First-principles data

| crystal | symmetry | method | excess of the least direct gap over the band gap by DD-r2SCANH [eV] |
|---|---|---|---|
| KScSe2 (potassium scandium selenide) | #166 | DD-r2SCANH with spin-orbit coupling | 0.76 |
| Cs2CaO2 (cesium calcium oxide) | #72 | DD-r2SCANH with spin-orbit coupling | 0.00 |
| K2H4Si3B2O12 | #43 | DD-r2SCANH | 0.00 |
| BaB2O2F4 | #14 | DD-r2SCANH with spin-orbit coupling | 0.00 |